DFT results

Within rSCAN, a two-dimensional crystal of BiSbS<sub>3</sub> (remark: doubtful: it includes the strain energy of another functional's geometry) is found to have an energy of mixing from Sb2S3 and Bi2S3 as such sheets of 10.43 meV/atom.
A neutral missing zirconium atom in tetragonal HfTiZr<sub>2</sub>O<sub>8</sub> (I-42m) (24 atoms/cell) was studied in mBJ, where its net spin moment of the cell equals 4 μB and its largest spin moment on one atom equals 0.756 μB.